Calculated properties

Rb₂AuCuTe₂ (P6̄m2, hexagonal) by vdW-DF (remark: doubtful: it includes the strain energy of another functional's geometry) -> formation energy -0.66 eV/atom
Lu2AlSi2 (Immm) by PBEsol -> formation energy -0.74 eV/atom
Fe₂NiPb (F4̄3m, cubic) by r2SCAN-L -> formation energy 0.30 eV/atom
BaLaGa4 (P6/mmm) by rev-vdW-DF2 -> formation energy -0.62 eV/atom
Sr₂RuAlO₆ (Fm3̄m, cubic) by MACE-MPA-0 (machine-learned potential) (remark: not the ground state) -> formation energy -2.45 eV/atom
MgRu₂Al₃ (P4/mmm, tetragonal) by PBEsol -> formation energy -0.49 eV/atom
Ag3PdNi (P2/m) by HSE06 (remark: doubtful) -> formation energy -0.02 eV/atom
tellurium dioxide (Aea2, orthorhombic) by rVV10 -> formation energy -0.94 eV/atom; vs experimental value: TeO2 (P41212): formation enthalpy = -77.3 kcal/mol (298 K)
ZnRhCuSi (F4̄3m, cubic) by r2SCAN-L -> formation energy -0.08 eV/atom
AgIn₄Sb (C2/m, monoclinic) by r²SCAN (remark: doubtful: it includes the strain energy of another functional's geometry) -> formation energy 0.09 eV/atom
MgY₂HfO₆ (R3, rhombohedral) by LDA (remark: doubtful: it includes the strain energy of another functional's geometry) -> formation energy -3.73 eV/atom
yttrium chromite (R3̄c, rhombohedral) by HSE06 (remark: not the ground state) -> formation energy -3.03 eV/atom
Mg₅ZnS₂Se₂Te₂ (P1, triclinic) by AM05 (remark: doubtful: it includes the strain energy of another functional's geometry) -> formation energy -0.99 eV/atom
cadmium thiogallate (P4̄2m, tetragonal) by PET-OMat-S (machine-learned potential) -> formation energy -0.67 eV/atom
RbKTe (P4/nmm, tetragonal) by SevenNet-0 (machine-learned potential) -> formation energy -1.03 eV/atom
TiIr₇ (Fm3̄m, cubic) by LDA -> formation energy -0.39 eV/atom